PET-OMAD-S (machine-learned potential) run on HfMoN2 (space group P-6m2), +0.75% biaxial strain in the (0001) plane finished: mean atomic volume = 10.6 Å³ per atom
SevenNet-0 (machine-learned potential) run on rhombohedral ScInGa₂O₆ (space group R3), under uniaxial strain of -1% in the [11̄00] direction finished: mean atomic volume = 11.2 Å³ per atom